First-principles data

a free-standing (001) film of 6 cation layers cut from polar orthorhombic (Pca21) HfO2 (polar axis c, 1×2 cell, with 1 × (F⁻ added on the positive face and O replaced by F on the negative face) per 52 Å² cell) was studied in LDA on r2SCAN+rVV10 geometries (remark: not checked against measurements), where its energy of the crystal that it was cut from relative to the bulk monoclinic (P21/c) phase equals 48.6 meV per cation and its vacuum level at the polarization's positive face minus that at its negative face equals -0.25 eV.
a Pca2_1 ZrO2 (001) slab in vacuum (3 cation layers) (polar axis c, 1×2 cell, with 1 × (O²⁻ added on the positive face and O²⁻ taken off on the negative face) per 53 Å² cell) was studied in one-shot HSE06 on r2SCAN+rVV10 orbitals and geometries (remark: not checked against measurements), where its energy of the crystal that it was cut from relative to the bulk monoclinic (P21/c) phase equals 62.4 meV per cation.